1. ErMn2Si2 (I4/mmm), (100) surface, 5.7 Å film: PBEsol calculated band-gap energy 0.00 eV
2. IrRu (Cm, no. 8): LDA density of electronic states g(E) within roughly 0.4 eV on either side of the Fermi level 0.953 states/eV per atom
3. ordered In0.25Al0.5Ga0.25P0.75As0.25 (Pm, no. 6): r2SCAN K_0 80 GPa
4. lead(II,IV) oxide (Pb3O4) (Pbam, no. 55), Co_{Pb} (site 1 of 2), sublattice concentration 1/12: r2SCAN cell parameter a 6.918 Å, unit cell dimension b 9.781 Å, c-axis length 3.366 Å, ⟨d_NN⟩ (dopant site, 6-fold coordination) 1.933 Å, relative change in volume per atom -4.572 %
5. Ca6S2OCl6 (P-31m, no. 162): rVV10 E_form -2.57 eV per atom
6. 6R-tantalum diselenide, Ba_{Ta} (site 2 of 2), sublattice concentration 1/8: r2SCAN+D3(BJ) density of electronic states g(E) within roughly 0.4 eV on either side of the Fermi level 0.462 states/eV per atom
7. ordered W0.25Mo0.75SSe (Pmm2, no. 25), Se_{Mo}^0 (site 1 of 3), 24-atom host supercell, chemical potentials taken from the elemental phases: optB88-vdW (remark: doubtful: it includes the strain energy of another functional's geometry) E_f 6.44 eV
8. ordered Hf0.25Zr0.5Ti0.25S2 (P1, no. 1), Br_{S} (site 8 of 8), sublattice concentration 1/16: r2SCAN+D3(BJ) substitution energy E_sub 0.22 eV
9. Zn2MgO3 (Amm2, no. 38), Cu_{Zn} (site 3 of 4), sublattice concentration 1/8: r2SCAN+rVV10 cell parameter a 4.268 Å, unit cell dimension b 3.471 Å, c-axis length 17.95 Å, ⟨d_NN⟩ (dopant site, 5-fold coordination) 2.035 Å, relative change in volume per atom -0.247 %
10. TaMg2N3 (C2/c, no. 15): r2SCAN cell parameter a 9.464 Å, unit cell dimension b 6.158 Å, c-axis length 5.682 Å
11. MnPt4Ni5 (P4/m), (110) surface, 8.4 Å film: PBEsol work function Φ 5.02 eV
12. In2SeS (Pmn21), (110) surface, 7.6 Å film: HISS+SOC ionisation energy 6.26 eV
13. Sc4C2F (R-3m, no. 166), V_{C}^0, 28-atom supercell: r2SCAN average outward movement of the atoms coordinating the defect site 0.069 Å, maximum atomic displacement in the host lattice 0.080 Å
14. Ir3Mn (Pm-3m, no. 221): PBEsol density of electronic states g(E) within roughly 0.2 eV on either side of the Fermi level 0.886 states/eV per atom, mean magnitude of the group velocity on the Fermi surface 4.528 10⁵ m/s, near-E_F spin polarization 44.37 %, maximum atom-resolved spin moment 2.327 μ_B
15. Ni5Co4Fe3 (P2/m, no. 10): HSE06 density of electronic states g(E) within roughly 0.4 eV on either side of the Fermi level 0.313 states/eV per atom, near-E_F spin polarization -35.94 %, maximum atom-resolved spin moment 3.287 μ_B
16. In2CdGeAs4 (I-42m, no. 121), (100) facet, slab thickness = 6.0 Å: HSE06 calculated band-gap energy 0.97 eV
17. NiI3 (P321, no. 150): PBEsol density of electronic states g(E) within roughly 0.4 eV on either side of the Fermi level 1.035 states/eV per atom, near-E_F spin polarization -4.81 %, maximum atom-resolved spin moment 0.464 μ_B
18. ordered Cs0.75Na0.25Pb (P21/m, no. 11), Sn_{Pb} (5-fold site), sublattice concentration 1/16: BEEF-vdW (remark: doubtful: it includes the strain energy of another functional's geometry) substitution energy E_sub -0.11 eV
19. InZn3Pt4Mg4 (P-43m, no. 215): SevenNet-l3i5 (machine-learned potential) isotropic shear modulus μ (Hill approximation) 7.91 GPa, VRH-averaged elastic modulus E 23.02 GPa, maximum zone-centre phonon frequency ω_max of the modelled cell 214.3 cm-1, E_mix (ref. MgPtIn and MgPtZn, both F-43m) 9.412 meV/atom, ν (Hill average) 0.456, longitudinal acoustic velocity (polycrystalline average) 3.412 km/s
20. AlCuAgTi (P4mm, no. 99): r2SCAN volume per atom 15.0 A^3/atom
21. Pd2La2SiAs (P-6m2, no. 187), (11-20) facet, slab thickness = 6.4 Å: optPBE-vdW density of electronic states g(E) within roughly 0.2 eV on either side of the Fermi level 0.824 states/eV per atom
22. In2LaCsI6 (R3, no. 146): r2SCAN E_form -1.40 eV per atom
23. In2GaTe3 (I4/mmm), (110) surface, 12.1 Å film: r2SCAN specific surface energy 0.17 J m⁻²
24. Fe2Co3Ge (P-3m1), (10-10) surface, 3.4 Å film: HSE06 magnetization M 1.96 Bohr magnetons per atom